First-principles data

Task: estimate the r²SCAN result for Sc₈Ru₂Sn (space group #44).
Answer: EFG Vzz (Ru) 6.97 ×10²¹ V/m², EFG asymmetry parameter η at the Ru site 0.82, abs(CQ) for Ru 77.5 MHz, highest zero-field quadrupole resonance frequency of the Ru nuclei 21.1 MHz, EFG Vzz (Sn) -3.55 ×10²¹ V/m² and EFG asymmetry parameter η at the Sn site 0.57